beta-selenium dioxide, Ir substitutional on Se (site 2 of 2), substituted fraction x = 1/8
functional: AM05+SOC
total spin moment ms of the cell: 0.988 μB
largest atomic spin magnetic moment: 0.496 μB
magnitude of the largest atomic orbital magnetic moment: 0.159 μB